Relaxed structures from a DFT study of Co on In's site in InAl3As4 (P-43m)

They can include metastable forms and reference structures, such as a clean host or a free molecule. Learned potentials proposed many of the starting structures, and made any amorphous part.

A periodic cell (Al18As24CoIn5, net moment 2 μB), relaxed in DD-RSH-CAM with forces of up to 0.13 eV/Å left:
48
Lattice="-5.7807 -5.7807 5.7807 -5.7807 5.7807 5.7807 -5.7807 0 -11.5614" pbc="T T T"
As -7.304 1.523 -7.274
Al -8.705 -2.943 -5.791
In -5.804 -0.01 -5.788
Al -8.693 2.949 -5.797
As -10.102 -4.382 -4.306
As -13.053 -1.514 -4.287
As -7.314 -1.534 -4.293
As -10.051 1.526 -4.293
Al -11.56 -2.936 -2.921
Al -5.787 -2.892 -2.896
Al -14.434 -0.002 -2.906
Al -8.676 0 -2.907
Al -2.897 0.004 -2.902
Al -11.543 2.941 -2.924
As -7.277 -4.277 -1.498
As -10.057 -1.526 -1.534
As -4.285 -1.498 -1.517
As -15.868 -1.389 -1.469
As -13.05 1.528 -1.538
As -7.286 1.499 -1.51
As -10.047 4.283 -1.501
Al -8.673 -2.892 -0.002
In -11.549 0.001 -0.024
In -5.787 -0.007 0.016
Al -8.664 2.892 0
As -10.067 -4.281 1.496
As -13.059 -1.493 1.502
As -7.282 -1.531 1.53
As -1.485 -1.394 1.479
As -10.049 1.502 1.505
As -4.296 1.525 1.52
As -7.28 4.287 1.5
Al -11.557 -2.886 2.886
Al -5.781 -2.944 2.921
Al -14.441 0.007 2.895
Al -8.662 0.001 2.9
Al -2.912 0.022 2.905
Al -5.771 2.948 2.918
As -7.261 -4.382 4.32
As -10.028 -1.529 4.285
As -4.284 -1.517 4.277
As -7.278 1.528 4.275
Al -8.641 -2.934 5.783
In -11.533 -0.002 5.777
In -5.779 0.009 5.776
Al -8.647 2.942 5.769
As -10.027 1.524 7.276
Co -11.557 0.001 11.555

A periodic cell (Al18As24CoIn5, charge -1, net moment 3 μB), relaxed in DD-RSH-CAM:
48
Lattice="-5.7807 -5.7807 5.7807 -5.7807 5.7807 5.7807 -5.7807 0 -11.5614" pbc="T T T"
Al -8.644 -0.023 -8.695
As -7.292 1.514 -7.296
Al -8.7 -2.914 -5.765
In -5.787 0 -5.794
Al -8.695 2.917 -5.811
As -10.122 -4.336 -4.344
As -7.29 -1.509 -4.278
As -10.055 1.516 -4.278
Al -11.543 -2.915 -2.923
Al -5.779 -2.887 -2.89
Al -8.673 0.004 -2.897
Al -2.861 0.03 -2.865
Al -11.588 2.917 -2.92
As -7.285 -4.279 -1.51
As -10.052 -1.512 -1.516
As -4.264 -1.505 -1.512
As -13.078 1.518 -1.52
As -7.281 1.501 -1.501
As -10.051 4.277 -1.519
Al -8.67 -2.892 -0.002
In -11.575 -0.001 -0.023
In -5.762 0 0.013
Al -8.669 2.9 -0.002
As -1.438 -1.437 1.435
As -10.056 -4.28 1.505
As -13.075 -1.503 1.504
As -7.285 -1.509 1.508
As -10.058 1.501 1.495
As -4.261 1.518 1.515
As -7.286 4.279 1.512
Al -11.562 -2.886 2.883
Al -5.798 -2.916 2.916
Al -14.478 0.03 2.859
Al -8.666 0.004 2.89
Al -5.753 2.917 2.914
As -7.218 -4.337 4.34
As -10.048 -1.511 4.27
As -4.268 -1.51 4.267
As -7.286 1.516 4.274
Co -5.779 -5.777 5.778
Al -8.639 -2.914 5.76
In -11.55 0 5.783
In -5.778 -0.004 5.776
Al -8.645 2.917 5.806
As -7.29 -1.507 7.288
As -10.048 1.514 7.29
Al -8.696 -0.023 8.69
As -10.121 -1.438 10.121

A periodic cell (Al18As24CoIn5, charge -2, net moment 2 μB), relaxed in DD-RSH-CAM with forces of up to 0.14 eV/Å left:
48
Lattice="-5.7807 -5.7807 5.7807 -5.7807 5.7807 5.7807 -5.7807 0 -11.5614" pbc="T T T"
As -7.29 1.512 -7.304
In -5.786 0.003 -5.8
Al -8.701 2.928 -5.838
Al -8.735 -2.941 -5.739
As -10.186 -4.387 -4.402
As -7.296 -1.504 -4.285
As -10.057 1.532 -4.281
Al -11.522 -2.941 -2.953
Al -5.783 -2.87 -2.884
Al -8.677 0.015 -2.901
Al -11.618 2.929 -2.926
Al -2.83 0.07 -2.836
As -7.289 -4.273 -1.509
As -10.059 -1.506 -1.52
As -4.248 -1.501 -1.514
As -13.087 1.516 -1.513
As -7.279 1.512 -1.502
As -10.05 4.279 -1.531
Al -8.671 -2.875 -0.001
In -11.584 -0.001 -0.019
In -5.754 -0.001 0.01
Al -8.67 2.915 -0.002
As -1.432 -1.411 1.433
As -10.053 -4.275 1.506
As -13.092 -1.498 1.508
As -7.278 -1.504 1.514
As -10.062 1.512 1.497
As -4.253 1.515 1.508
As -7.289 4.282 1.525
Al -14.511 0.07 2.832
Al -11.559 -2.87 2.878
Al -5.818 -2.942 2.947
Al -8.663 0.015 2.894
Al -2.86 -0.042 2.862
Al -5.726 2.927 2.918
As -10.043 -1.506 4.277
As -4.272 -1.513 4.272
As -7.284 1.532 4.276
As -7.155 -4.386 4.398
Al -8.606 -2.941 5.735
In -11.552 0.003 5.79
In -5.779 -0.006 5.776
Al -8.636 2.931 5.835
Co -5.773 5.679 5.769
As -7.286 -1.511 7.283
As -10.05 1.513 7.297
Al -8.698 -0.039 8.693
As -10.119 -1.42 10.117

A periodic cell (Al18As24CoIn5, charge -2, net moment 2 μB), relaxed in DD-RSH-CAM:
48
Lattice="-5.7807 -5.7807 5.7807 -5.7807 5.7807 5.7807 -5.7807 0 -11.5614" pbc="T T T"
As -7.297 1.516 -7.299
Al -8.69 -2.91 -5.758
In -5.785 0.013 -5.803
Al -8.694 2.924 -5.809
As -10.117 -4.33 -4.342
As -7.281 -1.502 -4.283
As -10.056 1.517 -4.281
Al -11.535 -2.909 -2.915
Al -8.678 0.013 -2.904
Al -2.853 0.035 -2.86
Al -11.587 2.922 -2.918
Al -5.779 2.878 -2.9
As -7.292 -4.285 -1.506
As -10.053 -1.505 -1.508
As -4.262 -1.509 -1.517
As -13.075 1.514 -1.52
As -7.287 1.506 -1.505
As -10.049 4.273 -1.519
Al -8.671 -2.905 0.001
In -11.575 0.009 -0.014
In -5.758 0.01 0.003
Al -8.671 2.883 0
As -1.444 -1.437 1.443
As -10.054 -4.286 1.506
As -13.075 -1.506 1.508
As -7.281 -1.501 1.499
As -10.059 1.506 1.505
As -4.263 1.514 1.515
As -7.288 4.275 1.51
Al -5.804 -2.91 2.906
Al -14.485 0.035 2.854
Al -8.661 0.014 2.896
Al -2.869 -0.041 2.869
Al -11.566 2.879 2.895
Al -5.754 2.923 2.911
As -7.221 -4.33 4.335
As -10.056 -1.505 4.272
As -4.271 -1.518 4.27
As -7.282 1.517 4.274
Al -8.648 -2.909 5.752
In -11.551 0.011 5.79
In -5.779 -0.021 5.777
Al -8.644 2.924 5.804
Co -5.779 5.777 5.777
As -7.29 -1.515 7.288
As -10.043 1.515 7.29
Al -8.691 -0.04 8.687
As -10.116 -1.439 10.114

A periodic cell (Al18As24CoIn5, charge -4), relaxed in DD-RSH-CAM:
48
Lattice="-5.7807 -5.7807 5.7807 -5.7807 5.7807 5.7807 -5.7807 0 -11.5614" pbc="T T T"
As -7.305 1.508 -7.314
In -5.807 0 -5.815
Al -8.7 2.941 -5.84
Al -8.739 -2.937 -5.736
As -10.2 -4.393 -4.409
As -7.305 -1.517 -4.284
As -10.085 1.539 -4.306
Al -11.523 -2.933 -2.95
Al -8.72 0.016 -2.932
Al -5.793 2.852 -2.9
Al -11.625 2.956 -2.932
Al -2.836 0.071 -2.83
As -7.313 -4.304 -1.515
As -10.066 -1.519 -1.518
As -4.272 -1.515 -1.524
As -13.1 1.519 -1.529
As -7.305 1.48 -1.511
As -10.052 4.267 -1.524
Al -8.682 -2.933 0.002
In -11.602 0.006 -0.038
In -5.757 0.014 0.006
Al -8.677 2.859 0.001
As -1.429 -1.397 1.403
As -10.069 -4.305 1.508
As -13.088 -1.507 1.504
As -7.293 -1.511 1.499
As -10.074 1.483 1.5
As -4.264 1.506 1.519
As -7.298 4.279 1.504
Al -14.534 0.059 2.812
Al -5.852 -2.948 2.929
Al -2.858 -0.083 2.854
Al -8.652 0.031 2.911
Al -11.576 2.852 2.896
Al -5.75 2.931 2.905
As -10.06 -1.517 4.266
As -4.28 -1.531 4.253
As -7.278 1.533 4.295
As -4.351 4.344 4.331
As -7.175 -4.391 4.402
Al -8.64 -2.947 5.724
Co -5.762 5.687 5.736
In -5.783 -0.055 5.774
In -11.547 0.024 5.788
Al -8.655 2.942 5.83
As -7.308 -1.524 7.285
As -10.053 1.511 7.307
Al -8.709 -0.076 8.699

A periodic cell (Al18As24CoIn5, charge -4, net moment 2 μB), relaxed in DD-RSH-CAM:
48
Lattice="-5.7807 -5.7807 5.7807 -5.7807 5.7807 5.7807 -5.7807 0 -11.5614" pbc="T T T"
As -7.311 1.507 -7.309
Al -8.704 -2.923 -5.76
In -5.8 -0.001 -5.806
Al -8.697 2.919 -5.813
As -10.136 -4.348 -4.355
As -7.298 -1.512 -4.283
As -10.075 1.517 -4.294
Al -11.543 -2.924 -2.925
Al -8.698 0.007 -2.917
Al -2.866 0.034 -2.864
Al -11.596 2.919 -2.917
Al -5.792 2.865 -2.902
As -7.304 -4.295 -1.511
As -10.059 -1.517 -1.519
As -4.276 -1.513 -1.524
As -13.091 1.507 -1.528
As -7.303 1.492 -1.511
As -10.054 4.269 -1.522
Al -8.68 -2.914 -0.002
In -11.585 -0.005 -0.028
In -5.771 0.005 0.001
Al -8.682 2.869 -0.003
As -1.459 -1.449 1.438
As -10.068 -4.295 1.5
As -13.083 -1.51 1.507
As -7.295 -1.511 1.498
As -10.074 1.492 1.5
As -4.268 1.505 1.516
As -7.306 4.274 1.501
Al -14.498 0.029 2.845
Al -5.822 -2.931 2.901
Al -2.876 -0.054 2.865
Al -8.666 0.013 2.894
Al -11.577 2.868 2.892
Al -5.771 2.914 2.895
As -7.225 -4.349 4.338
As -10.061 -1.515 4.259
As -4.281 -1.535 4.26
As -7.288 1.515 4.277
As -4.345 4.329 4.324
Al -8.66 -2.928 5.741
In -11.557 0.003 5.778
In -5.788 -0.039 5.771
Al -8.664 2.912 5.797
Co -5.788 5.752 5.771
As -7.305 -1.531 7.283
As -10.052 1.503 7.291
Al -8.701 -0.052 8.685

A periodic cell (Al18As24CoIn5, net moment 4 μB), relaxed in DD-RSH-CAM:
48
Lattice="-5.7807 -5.7807 5.7807 -5.7807 5.7807 5.7807 -5.7807 0 -11.5614" pbc="T T T"
As -10.038 -1.489 -7.299
As -7.287 1.5 -7.292
As -10.109 4.32 -7.206
Al -8.667 -2.882 -5.789
In -5.765 0 -5.786
Al -8.676 2.901 -5.798
As -10.097 -4.296 -4.358
As -7.286 -1.496 -4.283
As -10.048 1.508 -4.285
Al -11.577 -2.906 -2.922
Al -5.79 -2.892 -2.899
Al -14.48 -0.008 -2.857
Al -8.67 0.005 -2.89
Al -11.558 2.916 -2.927
Al -2.868 -0.004 -2.846
As -7.307 -4.284 -1.527
As -10.055 -1.522 -1.525
As -4.284 -1.518 -1.504
As -13.064 1.524 -1.527
As -7.274 1.502 -1.496
As -10.046 4.281 -1.517
Al -8.669 -2.896 -0.002
In -11.569 -0.001 -0.031
In -5.767 -0.002 0.02
Al -8.669 2.89 -0.002
As -10.033 -4.284 1.521
As -13.054 -1.514 1.494
As -7.28 -1.521 1.518
As -10.063 1.501 1.492
As -4.277 1.523 1.523
As -7.291 4.285 1.51
Al -14.471 -0.005 2.839
Al -11.553 -2.892 2.89
Al -5.763 -2.907 2.917
Al -8.668 0.004 2.883
Al -2.861 -0.008 2.852
Al -5.782 2.916 2.921
As -10.05 -1.5 4.274
As -7.292 1.508 4.278
As -7.245 -4.298 4.356
Co -5.779 -5.778 5.78
Al -8.671 -2.882 5.788
In -11.571 -0.002 5.773
In -5.778 0.001 5.776
Al -8.665 2.899 5.791
As -7.237 4.319 7.201
As -7.3 -1.484 7.294
As -10.054 1.499 7.286

A periodic cell (Al18As24CoIn5, charge +1, net moment 3 μB), relaxed in DD-RSH-CAM with forces of up to 0.14 eV/Å left:
48
Lattice="-5.7807 -5.7807 5.7807 -5.7807 5.7807 5.7807 -5.7807 0 -11.5614" pbc="T T T"
As -7.242 -1.407 -10.063
As -7.318 1.522 -7.273
Al -8.709 -2.948 -5.805
In -5.808 -0.021 -5.784
Al -8.691 2.944 -5.793
As -10.101 -4.367 -4.285
As -7.323 -1.541 -4.291
As -10.047 1.529 -4.289
Al -11.582 -2.934 -2.916
Al -5.788 -2.894 -2.894
Al -8.676 -0.013 -2.907
Al -2.888 0.015 -2.898
Al -11.533 2.93 -2.91
As -7.28 -4.27 -1.498
As -10.061 -1.527 -1.54
As -4.278 -1.49 -1.523
As -15.868 -1.395 -1.452
As -13.054 1.524 -1.543
As -7.287 1.506 -1.512
As -10.045 4.285 -1.489
Al -8.68 -2.896 -0.005
In -11.546 -0.012 -0.016
In -5.782 -0.014 0.012
Al -8.655 2.894 0.006
As -10.073 -4.276 1.492
As -13.058 -1.488 1.503
As -7.288 -1.521 1.513
As -10.047 1.512 1.507
As -4.284 1.536 1.517
As -7.276 4.302 1.504
Al -11.555 -2.887 2.886
Al -5.801 -2.939 2.911
Al -14.439 -0.008 2.903
Al -8.66 -0.009 2.897
Al -2.91 -0.003 2.899
Al -5.762 2.951 2.916
As -7.253 -4.36 4.318
As -10.035 -1.514 4.277
As -4.294 -1.52 4.274
As -7.275 1.538 4.27
Al -8.643 -2.931 5.759
In -11.529 0.001 5.777
In -5.779 0.003 5.777
Al -8.638 2.947 5.767
As -7.28 -1.515 7.263
As -10.018 1.539 7.286
Al -8.66 -0.03 8.658
Co -11.563 0.003 11.543

A periodic cell (Al18As24CoIn5, charge +1, net moment 1 μB), relaxed in DD-RSH-CAM:
48
Lattice="-5.7807 -5.7807 5.7807 -5.7807 5.7807 5.7807 -5.7807 0 -11.5614" pbc="T T T"
As -7.299 1.513 -7.262
Al -8.674 -2.905 -5.831
In -5.786 -0.012 -5.772
Al -8.685 2.932 -5.789
As -10.087 -4.306 -4.297
As -7.312 -1.53 -4.288
As -10.044 1.519 -4.292
Al -11.61 -2.904 -2.9
Al -2.89 -0.05 -2.885
Al -8.675 -0.001 -2.903
Al -11.525 2.933 -2.931
Al -5.777 2.883 -2.884
As -13.055 1.53 -1.557
As -7.304 -4.276 -1.529
As -10.053 -1.531 -1.531
As -4.3 -1.522 -1.514
As -15.862 -1.396 -1.45
As -7.279 1.486 -1.499
As -10.05 4.274 -1.493
Al -8.675 -2.903 -0.002
In -11.557 0.012 -0.03
In -5.771 -0.005 0.025
Al -8.659 2.879 -0.001
As -10.044 -4.285 1.522
As -13.041 -1.509 1.493
As -7.283 -1.539 1.528
As -1.496 -1.402 1.469
As -10.046 1.495 1.498
As -4.29 1.526 1.537
As -7.274 4.276 1.497
Al -5.737 -2.919 2.906
Al -14.448 -0.049 2.878
Al -8.66 -0.001 2.896
Al -2.903 0.028 2.903
Al -11.568 2.876 2.87
Al -5.772 2.941 2.925
As -7.283 -4.315 4.327
As -10.039 -1.515 4.278
As -4.279 -1.495 4.275
As -7.281 1.524 4.27
Al -8.681 -2.891 5.816
In -11.558 0.002 5.762
In -5.785 0.019 5.781
Al -8.651 2.924 5.754
Co -5.764 5.757 5.759
As -7.287 -1.495 7.28
As -10.033 1.515 7.264
Al -8.666 0 8.659

A periodic cell (Al18As24CoIn5, charge +1, net moment 5 μB), relaxed in DD-RSH-CAM with forces of up to 0.14 eV/Å left:
48
Lattice="-5.7807 -5.7807 5.7807 -5.7807 5.7807 5.7807 -5.7807 0 -11.5614" pbc="T T T"
Al -8.671 0.025 -8.665
As -7.297 1.521 -7.273
Al -8.673 -2.898 -5.828
In -5.786 -0.006 -5.778
Al -8.682 2.929 -5.792
As -10.086 -4.283 -4.286
As -7.301 -1.528 -4.287
As -10.042 1.514 -4.294
Al -11.592 -2.889 -2.888
Al -8.67 -0.003 -2.905
Al -2.885 -0.036 -2.882
Al -11.508 2.914 -2.909
Al -5.776 2.881 -2.887
As -7.306 -4.278 -1.525
As -10.051 -1.514 -1.52
As -4.301 -1.513 -1.516
As -13.06 1.523 -1.549
As -7.277 1.486 -1.504
As -10.042 4.276 -1.484
As -15.88 -1.43 -1.448
Al -8.677 -2.904 -0.002
In -11.558 0.011 -0.018
In -5.771 0.001 0.021
Al -8.654 2.875 0.002
As -10.046 -4.29 1.517
As -13.047 -1.503 1.499
As -7.285 -1.529 1.515
As -1.496 -1.46 1.491
As -10.05 1.497 1.497
As -4.277 1.526 1.529
As -7.278 4.285 1.497
Al -5.742 -2.904 2.892
Al -14.456 -0.036 2.877
Al -8.662 0 2.889
Al -11.569 2.87 2.874
Al -5.77 2.932 2.908
As -7.28 -4.287 4.313
As -10.049 -1.502 4.273
As -4.278 -1.492 4.27
As -7.273 1.517 4.265
Al -8.657 2.91 5.738
Al -8.683 -2.883 5.8
In -11.564 0.01 5.764
In -5.793 0.013 5.789
Co -5.761 5.743 5.755
As -7.299 -1.501 7.293
As -10.034 1.514 7.27
Al -8.683 -0.01 8.675
